Simulation summary

Within LDA, a neutral Ca-on-Ir antisite in Ca3Ir2B (C2/c) (24-atom cell, from the pure elements) (remark: doubtful: it includes the strain energy of another functional's geometry) is found to have a formation energy E_f of 2.0 eV.
Ti8Al4CN3 (P-3m1, #164) was studied in r2SCAN, where its electronic density of states near the Fermi level (within about 0.4 eV) equals 0.418 states/eV per atom.
Pb substituting for Sb (site 2 of 3) in Ba2YPd3Sb4 (C222) (1 in 12) was studied in r2SCAN+SOC, where its electronic density of states near the Fermi level (within about 0.4 eV) equals 0.376 states/eV per atom.
Within LDA, WMo2Ge6 (Immm) is found to have an electronic density of states near the Fermi level (within about 0.2 eV) of 0.252 states/eV per atom.